Calculated properties

- AgPb2IrO6 in R3: DFT (r2SCAN) states at the Fermi level per eV per atom of its element (Ag 4d) 0.14, states at the Fermi level per eV per atom of its element (Pb 6s) 0.055, states at the Fermi level per eV per atom of its element (Pb 6p) 0.046, states at the Fermi level per eV per atom of its element (Ir 5d) 0.79, states at the Fermi level per eV per atom of its element (O 2p) 0.16
- Ag5Au2In in Pbam: DFT (r2SCAN) states at the Fermi level per eV per atom of its element (Ag 4d) 0.042, states at the Fermi level per eV per atom of its element (Au 5d) 0.069, states at the Fermi level per eV per atom of its element (In 5s) 0.12, states at the Fermi level per eV per atom of its element (In 5p) 0.47
- Ba3Pt2O9 in R-3c: DFT (r2SCAN) states at the Fermi level per eV per atom of its element (Ba 5d) 0.048, states at the Fermi level per eV per atom of its element (Pt 5d) 0.63, states at the Fermi level per eV per atom of its element (O 2p) 0.29
- V₆Ge₂P in P-62m, hexagonal: DFT (r2SCAN) states at the Fermi level per eV per atom of its element (V 3d) 0.95, states at the Fermi level per eV per atom of its element (Ge 4s) 0.008, states at the Fermi level per eV per atom of its element (Ge 4p) 0.15, states at the Fermi level per eV per atom of its element (P 3p) 0.053
- Y3Zn4Ga4 in Immm: DFT (r2SCAN) states at the Fermi level per eV per atom of its element (Y 4d) 0.44, states at the Fermi level per eV per atom of its element (Zn 3d) 0.008, states at the Fermi level per eV per atom of its element (Ga 4s) 0.011, states at the Fermi level per eV per atom of its element (Ga 4p) 0.17
- Li3ZnGa in P21/m: DFT (r2SCAN) states at the Fermi level per eV per atom of its element (Zn 3d) 0.005, states at the Fermi level per eV per atom of its element (Ga 4s) 0.037, states at the Fermi level per eV per atom of its element (Ga 4p) 0.42
- Ir₄La₂Ge₃P in P-4m2, tetragonal: DFT (r2SCAN) states at the Fermi level per eV per atom of its element (La 5d) 0.49, states at the Fermi level per eV per atom of its element (La 4f) 0.058, states at the Fermi level per eV per atom of its element (Ir 5d) 0.28, states at the Fermi level per eV per atom of its element (Ge 4s) 0.027, states at the Fermi level per eV per atom of its element (Ge 4p) 0.30, states at the Fermi level per eV per atom of its element (P 3p) 0.12
- Ba3Ir2O7 in I4/mmm: DFT (r2SCAN) states at the Fermi level per eV per atom of its element (Ba 5d) 0.072, states at the Fermi level per eV per atom of its element (Ir 5d) 1.41, states at the Fermi level per eV per atom of its element (O 2p) 0.27
- Nb3Mo3B4 in Amm2: DFT (r2SCAN) states at the Fermi level per eV per atom of its element (Nb 4d) 0.45, states at the Fermi level per eV per atom of its element (Mo 4d) 0.55, states at the Fermi level per eV per atom of its element (B 2p) 0.094
- Ba2Pt4Zn3Ga in P-4m2: DFT (r2SCAN) states at the Fermi level per eV per atom of its element (Ba 5d) 0.47, states at the Fermi level per eV per atom of its element (Pt 5d) 0.25, states at the Fermi level per eV per atom of its element (Zn 3d) 0.007, states at the Fermi level per eV per atom of its element (Ga 4s) 0.068, states at the Fermi level per eV per atom of its element (Ga 4p) 0.66
- Ga₁₁CuLa in C2/m, monoclinic: DFT (r2SCAN) states at the Fermi level per eV per atom of its element (La 5d) 0.57, states at the Fermi level per eV per atom of its element (La 4f) 0.20, states at the Fermi level per eV per atom of its element (Cu 3d) 0.11, states at the Fermi level per eV per atom of its element (Ga 4s) 0.11, states at the Fermi level per eV per atom of its element (Ga 4p) 0.25
- Sn₂AuBa in Cmcm, orthorhombic: DFT (r2SCAN) states at the Fermi level per eV per atom of its element (Ba 5d) 0.35, states at the Fermi level per eV per atom of its element (Au 5d) 0.057, states at the Fermi level per eV per atom of its element (Sn 5s) 0.023, states at the Fermi level per eV per atom of its element (Sn 5p) 0.32
- Zn₁₅Rh₂Sc₂ in R-3m, rhombohedral: DFT (r2SCAN) states at the Fermi level per eV per atom of its element (Sc 3d) 0.67, states at the Fermi level per eV per atom of its element (Rh 4d) 0.41, states at the Fermi level per eV per atom of its element (Zn 3d) 0.007
- MgY₆La₂ in Pnnm, orthorhombic: DFT (r2SCAN) states at the Fermi level per eV per atom of its element (La 5d) 0.92, states at the Fermi level per eV per atom of its element (La 4f) 0.12, states at the Fermi level per eV per atom of its element (Y 4d) 0.97
- Hf2Ta2Ru in I4/mmm: DFT (r2SCAN) states at the Fermi level per eV per atom of its element (Hf 5d) 0.87, states at the Fermi level per eV per atom of its element (Ta 5d) 1.15, states at the Fermi level per eV per atom of its element (Ru 4d) 0.37
- In₂Pd₃Na₃ in P-62m, hexagonal: DFT (r2SCAN) states at the Fermi level per eV per atom of its element (Pd 4d) 0.20, states at the Fermi level per eV per atom of its element (In 5s) 0.055, states at the Fermi level per eV per atom of its element (In 5p) 0.75
- 1T-palladium diselenide: r2SCAN+rVV10 states at the Fermi level per eV per atom of its element (Pd 4d) 0.31, states at the Fermi level per eV per atom of its element (Se 4p) 0.39
- ZrNiIn in P-62m: DFT (r2SCAN) states at the Fermi level per eV per atom of its element (Zr 4d) 0.47, states at the Fermi level per eV per atom of its element (Ni 3d) 0.28, states at the Fermi level per eV per atom of its element (In 5s) 0.011, states at the Fermi level per eV per atom of its element (In 5p) 0.11
- Zr2Ag in Cmcm: DFT (r2SCAN) states at the Fermi level per eV per atom of its element (Zr 4d) 1.31, states at the Fermi level per eV per atom of its element (Ag 4d) 0.077
- Y₆C₂PTe₃ in C2/m, monoclinic: DFT (r2SCAN) states at the Fermi level per eV per atom of its element (Y 4d) 0.41, states at the Fermi level per eV per atom of its element (C 2p) 0.054, states at the Fermi level per eV per atom of its element (P 3p) 0.027, states at the Fermi level per eV per atom of its element (Te 5s) 0.002, states at the Fermi level per eV per atom of its element (Te 5p) 0.056
- Ga₂V₃Ti in C2/m, monoclinic: DFT (r2SCAN) states at the Fermi level per eV per atom of its element (Ti 3d) 0.63, states at the Fermi level per eV per atom of its element (V 3d) 0.63, states at the Fermi level per eV per atom of its element (Ga 4s) 0.013, states at the Fermi level per eV per atom of its element (Ga 4p) 0.12
- Mg4IrGe in C2/c: DFT (r2SCAN) states at the Fermi level per eV per atom of its element (Ir 5d) 1.08, states at the Fermi level per eV per atom of its element (Ge 4s) 0.044, states at the Fermi level per eV per atom of its element (Ge 4p) 0.48
- BiSn₂La in P4/mmm, tetragonal: r2SCAN+rVV10 states at the Fermi level per eV per atom of its element (La 5d) 0.46, states at the Fermi level per eV per atom of its element (La 4f) 0.22, states at the Fermi level per eV per atom of its element (Sn 5s) 0.066, states at the Fermi level per eV per atom of its element (Sn 5p) 0.48, states at the Fermi level per eV per atom of its element (Bi 6s) 0.051, states at the Fermi level per eV per atom of its element (Bi 6p) 0.42
- CuCo₃La₃ in Cmcm, orthorhombic: DFT (r2SCAN) states at the Fermi level per eV per atom of its element (La 5d) 0.57, states at the Fermi level per eV per atom of its element (La 4f) 0.067, states at the Fermi level per eV per atom of its element (Co 3d) 0.47, states at the Fermi level per eV per atom of its element (Cu 3d) 0.080